compound; space group; case; method; result
Ca2ThP2Br2; No. 166; -; DFT-HSE06; theoretical smallest direct gap 2.02 eV
LiPbTb3Te3; No. 221; -; DFT-r2SCAN; "theoretical density 7.49 g/cm^3; E_compound − E_competing phases -15 meV per atom; D(EF) 0.04 per eV per atom"
BaPt; Cmcm; -; DFT-r2SCAN; enthalpy of formation -0.84 eV atom⁻¹
K4P3H7; No. 146; -; G₀W₀@r2SCAN; "minimum direct band gap Eg (G0W0 on r2SCAN) 5.29 eV; r2SCAN-based G0W0 direct–fundamental gap difference 0.00 eV"
Mg2SnO4; Cmmm; -; r2SCAN, averaged at 300 K; average effective mass of holes 2.37 m_0
Fe2B3; P63/mmc; compare: mixture; PBE against the same mixture; PBE energy relative to the mixture of competing phases 56 meV per atom
LiPt2In; P4/mmm; -; DFT-PBEsol; average volume per atom 15.2 Å^3/atom
Cs3BeI5; I4/mcm; -; DFT-HSE06; net spin moment 0.00 μ_B/atom
Ca2ScAsS2; No. 139; -; DFT-r2SCAN; theoretical density 3.30 g/cm^3
CsTaNF3; P-62m; -; DFT-HSE06; theoretical smallest direct gap 2.78 eV
PbSn2GeS4; No. 160; -; DFT-r2SCAN; "electron DOS mass 0.86 m_0; minimum directional electron effective mass 0.28 m_0; largest principal value of the conduction-band effective mass tensor 0.30 m_0; energy separation to the next conduction band at the CBM 1.21 eV; valence-band DOS effective mass 0.47 m_0; effective hole mass mh* along the direction of smallest mass 0.17 m_0"
NbP3; No. 62; -; DFT-r2SCAN; average volume per atom 17.7 Å^3/atom